Task: estimate the DFT-r2SCAN result for the La-Pd-Ag compound La5Pd5Ag2 (space group C2/m).
Answer: colour CIELAB (L*) 74, colour CIELAB (a*) 3, colour CIELAB (b*) 5 and colour CIELAB (C*) 6

Task: estimate the r2SCAN+U+rVV10 shifted to the HSE06 gap result for NaTlFeCl5 (space group C2/c).
Answer: refractive index at long wavelengths 1.83, electronic permittivity 3.34, refractive index at 589 nm 1.93, birefringence at long wavelengths 0.050, birefringence at 589 nm 0.068 and onset of direct absorption at 1 per μm 2.72 eV

Q: What does DFT-r2SCAN give for LiCe2GaS5 (lithium cerium gallium sulfide) (space group Cmc2_1)?
A: The electrons per atom (filled shells, S 3p) is 4.7 and the band centre from the valence band top (filled shells, S 3p) is -3.20 eV.

Task: estimate the DFT-r2SCAN result for the Pd-Ag-Au compound Pd6AgAu (space group C2/m) (remark: metallic, and in good metals electrons carry most of the heat).
Answer: bulk over shear modulus 3.58, longitudinal sound speed 4.28 km/s, transverse sound speed 1.93 km/s, mean sound speed 2.18 km/s, Debye temperature 260 K and minimum lattice thermal conductivity 0.73 W/(m K)